Simulation summary

Compound  Symmetry  System  Method  Remark  Result
bare wurtzite ZnO(10-10)  -  C atom (in C4H10AlO; bonded to H, O and 2 C) of the adsorbed product of the step AlMe2(OiPr) → AlMe(OiPr)* + Me*, coverage 0.75 per nm²  HSE06 ΔSCF on r²SCAN+rVV10 geometries  not checked against measurements; the product may have lower forms  ΔBE(C 1s) vs. C bonded to H, O and 2 C in AlMe2(OiPr)(g) -0.28 eV
4H-SiC  P63mc  Mg on Si's site next to Sc on Si's site, 4H polytype, charge -1, spin 1, on the hexagonal site of Si and the quasi-cubic site of Si, about C1 symmetry, nucleus: Mg with 4 C at 2.06 to 2.14 Å, part of the defect, 2.09 Å from the atom with the most spin  DD-PBE0 on HSE06 geometries  the ground state is unsure  e²qQ/h for ²⁵Mg -13.4 MHz; spin-up minus spin-down electron count in the atom's Voronoi cell 0.071 electrons
gaseous Pt(CO)2(OH2)  -  name: aquadicarbonylplatinum  G0W0@ωB97X-D3(BJ)//ωB97X-D3(BJ)  not checked against measurements  BE of occupied level 7 (levels counted from the highest, degeneracies grouped) 15.7 eV; BE of occupied level 8 (levels counted from the highest, degeneracies grouped) 15.8 eV; BE of occupied level 9 (levels counted from the highest, degeneracies grouped) 16.8 eV; BE of occupied level 10 (levels counted from the highest, degeneracies grouped) 18.8 eV; BE of occupied level 11 (levels counted from the highest, degeneracies grouped) 19.2 eV; BE of occupied level 12 (levels counted from the highest, degeneracies grouped) 19.7 eV
β-Si3N4(0001) with 6.0 NH2 and 6.0 NH per nm²  -  band of the N-H stretch of weakly hydrogen-bonded NH2 bonded to Hf and Si (the lower in wavenumber of 2 such; one mode per cell) at the reacting site after the step N-H* + HfI4 → N-HfI3* + HI, 1.5 nm² cell  PBEsol  the product may have lower forms  mean internuclear distance r of the bonds taking part in the stretch 1.041 Å
amorphous 1:3:6 indium-gallium-zinc oxide  -  Zn atom (neighbours O at 1.93, 1.93, 2.07 and 2.09 Å; nearest metal Zn at 2.71 Å; 3.06 Å from the defect) at interstitial H (charge +1; as a hydroxyl; nearest metals Zn at 2.5 Å, Ga at 2.7 Å, In at 2.8 Å, Zn at 3.0 Å and Zn at 3.1 Å)  HSE06 on r²SCAN geometries  such values missed their lab check; a learned potential made the glass  ⁶⁷Zn quadrupolar coupling constant C_Q 36.5 MHz; quadrupolar asymmetry 0.85
gas-phase dissociation Sb(NEtMe)2(OH) → Sb(NEtMe)(OH) + NEtMe  -  -  r²SCAN-D4//ωB97X-D3(BJ)  not checked against measurements  0 K bond dissociation energy 2.17 eV
surface of amorphous HfO2, initially bare, where 0.8 O per nm² are each replaced by 2 F  -  recoil ejection of F from the surface, 1.19 nm² slab at 0 K, F launched at 9.467 eV along the outward normal from 0.57 Å below the top atom, 2 bonds to substrate Hf, single run  r²SCAN molecular dynamics  the fragment may still share charge with the slab where its flight was stopped; a learned potential made the glass  magnetic moment from the spin density inside the F's atomic spheres at a simulation time of 5.58 fs 0.00 μ_B; magnetic moment from the spin density inside the F's atomic spheres at a simulation time of 11.57 fs 0.00 μ_B; magnetic moment from the spin density inside the F's atomic spheres at a simulation time of 17.05 fs 0.00 μ_B; magnetic moment from the spin density inside the F's atomic spheres at a simulation time of 24.31 fs 0.00 μ_B; magnetic moment from the spin density inside the F's atomic spheres at a simulation time of 32.37 fs 0.00 μ_B; magnetic moment from the spin density inside the F's atomic spheres at a simulation time of 41.22 fs 0.00 μ_B
clean RuAl(110) surface with an adsorbed Mn_2 cluster  -  best structure from the search, no reaction with the substrate  r²SCAN+rVV10  this method missed its lab check; the program warned about an electronic state; the slab's magnetism may be an artefact  cluster binding energy per atom vs. separated adatoms on the surface (positive = bound) 0.12 eV; E_(N−1) + E1 − EN (adsorbed clusters and isolated adatom) 0.23 eV; binding energy per atom relative to free atoms (positive = bound) 3.61 eV